When orthorhombic VMnMgTe₃ (Pmmn) is calculated with r²SCAN, the density is 5.76 g/cm³, the energy above competing phases is 42 meV/atom and the cohesive energy is 3.46 eV/atom.

We ran PBE on monoclinic Fe₁₃La₂Si₄ (C2/m) and found that its density is 7.09 g/cm³, its energy above competing phases is 77 meV/atom, its cohesive energy is 5.01 eV/atom and its states at Fermi level is 0.92 per eV per atom.

We ran r²SCAN on tetragonal Be₂CaGeSi (I4mm) (NSP calculation) and found that its density is 3.40 g/cm³, its cohesive energy is 3.92 eV/atom and its states at Fermi level is 0.20 per eV per atom.

When SnSe (Pnma) is measured, the density is 6.18 g/cm³ (orthorhombic distorted rock salt, 300 K). We ran vdW-DF-cx on orthorhombic SnSe (Pnma) and found that its density is 6.31 g/cm³ and its energy above competing phases is -88 meV/atom.

When ZrTi2Nb (Pmmn) is calculated with PBE, the density is 6.13 g/cm³, the energy above competing phases is 68 meV/atom, the cohesive energy is 5.87 eV/atom and the states at Fermi level is 1.16 per eV per atom.

When tetragonal CuZrSiAs (P4/nmm) is calculated with r²SCAN, the density is 6.63 g/cm³, the energy above competing phases is 14 meV/atom, the cohesive energy is 4.95 eV/atom and the states at Fermi level is 0.16 per eV per atom.

When orthorhombic FeBrF (Cmmm) is calculated with r2SCAN+rVV10, the density is 4.98 g/cm³, the energy above competing phases is 83 meV/atom and the cohesive energy is 3.89 eV/atom.

We ran r²SCAN on orthorhombic AlPtY (Pnma) and found that its density is 8.78 g/cm³, its energy above competing phases is -71 meV/atom, its cohesive energy is 5.71 eV/atom and its states at Fermi level is 0.47 per eV per atom.

Measurements on Co (hcp, P63/mmc) find a density of 8.71 g/cm³ (298 K) and a cohesive energy of 4.39 eV per atom. When Co (P63/mmc) is calculated with r²SCAN, the density is 9.06 g/cm³, the energy above competing phases is 15 meV/atom, the cohesive energy is 4.72 eV/atom and the states at Fermi level is 0.70 per eV per atom.

We ran r²SCAN on K3LiBe7F18 (P-1) and found that its density is 2.58 g/cm³, its energy above competing phases is 42 meV/atom and its cohesive energy is 4.99 eV/atom.

When tetragonal Nb₅Sr₂O₉ (P4/mmm) is calculated with PBE, the density is 6.17 g/cm³, the energy above competing phases is 25 meV/atom, the cohesive energy is 6.68 eV/atom and the states at Fermi level is 0.17 per eV per atom.

In experiments on TlI (Cmcm), the density is 7.1 g/cm³ (298 K) and the cohesive energy is 425 kJ/mol (heats of formation). We ran r2SCAN+rVV10 on yellow TlI and found that its density is 7.20 g/cm³, its energy above competing phases is -326 meV/atom and its cohesive energy is 2.63 eV/atom.

We ran r²SCAN on monoclinic BaLiBO₃ (P2₁/c) and found that its density is 4.46 g/cm³, its energy above competing phases is -43 meV/atom and its cohesive energy is 5.89 eV/atom.

We ran r²SCAN on rhombohedral TaThN₃ (R-3c) and found that its density is 11.54 g/cm³, its energy above competing phases is 28 meV/atom and its cohesive energy is 7.34 eV/atom.

When tetragonal TlRbTe₂ (I-4) is calculated with r2SCAN+rVV10, the density is 6.26 g/cm³, the energy above competing phases is 31 meV/atom and the cohesive energy is 2.69 eV/atom.

When K2CuNbS4 (Fddd) is calculated with r2SCAN+rVV10, the density is 2.95 g/cm³, the energy above competing phases is 7 meV/atom and the cohesive energy is 4.35 eV/atom.

When K2CuFeF6 (I4/mmm) is calculated with r2SCAN+U, the density is 3.78 g/cm³ and the energy above competing phases is 27 meV/atom.

When tetragonal SnTcTi₂ (P4/mmm) is calculated with r²SCAN, the density is 7.77 g/cm³, the cohesive energy is 5.14 eV/atom and the states at Fermi level is 0.645 per eV per atom.

When LiRhAl2 (Fm-3m) is calculated with r²SCAN, the density is 5.05 g/cm³, the energy above competing phases is -30 meV/atom, the cohesive energy is 4.29 eV/atom and the states at Fermi level is 0.35 per eV per atom.

We ran r²SCAN on monoclinic Mg₄H₂₉B₇ (Cm) and found that its density is 0.56 g/cm³, its energy above competing phases is 5 meV/atom and its cohesive energy is 3.20 eV/atom.

When rhombohedral Be₂BO₃HF₂ (R32) is calculated with r²SCAN, the density is 1.76 g/cm³, the energy above competing phases is 81 meV/atom and the cohesive energy is 5.61 eV/atom.

When orthorhombic CuSi₂P₃ (Cmc2₁) is calculated with r²SCAN, the density is 3.30 g/cm³, the energy above competing phases is 38 meV/atom, the cohesive energy is 4.14 eV/atom and the states at Fermi level is 0.11 per eV per atom.

We ran r2SCAN+U on trigonal UMnNiO₆ (P312) and found that its density is 7.59 g/cm³.

When orthorhombic IrLa₂Si₃ (Fmmm) is calculated with PBE, the density is 7.04 g/cm³, the energy above competing phases is 8 meV/atom, the cohesive energy is 5.81 eV/atom and the states at Fermi level is 0.35 per eV per atom.

We ran PBE on monoclinic CrAsS₄ (P2/c) and found that its density is 3.06 g/cm³, its energy above competing phases is 85 meV/atom and its cohesive energy is 3.53 eV/atom.

We ran r²SCAN on Ca3(SO4)2(TeO3) (P1) and found that its density is 3.35 g/cm³ and its cohesive energy is 4.91 eV/atom.

We ran r2SCAN+U on CaDyV2O6 (P21) and found that its density is 6.05 g/cm³ and its energy above competing phases is -12 meV/atom.

We ran r²SCAN on hexagonal CdNi₄Zr (P6₃mc) and found that its density is 9.11 g/cm³, its energy above competing phases is 21 meV/atom, its cohesive energy is 4.55 eV/atom and its states at Fermi level is 0.38 per eV per atom.

We ran r²SCAN on L12 Fe3Ga (Pm-3m) and found that its density is 8.16 g/cm³, its energy above competing phases is -26 meV/atom, its cohesive energy is 4.33 eV/atom and its states at Fermi level is 0.39 per eV per atom.

We ran r2SCAN+rVV10 on rhombohedral AuCa₂As (R-3m) and found that its density is 5.43 g/cm³, its energy above competing phases is 122 meV/atom, its cohesive energy is 3.84 eV/atom and its states at Fermi level is 0.02 per eV per atom.

When orthorhombic Bi₂GeO₅ (Cmc2₁) is calculated with r²SCAN, the density is 8.08 g/cm³, the energy above competing phases is 8 meV/atom and the cohesive energy is 4.36 eV/atom.

When monoclinic Co₂Cs₃S₅ (C2/m) is calculated with r²SCAN, the density is 3.57 g/cm³, the energy above competing phases is 36 meV/atom and the cohesive energy is 3.51 eV/atom.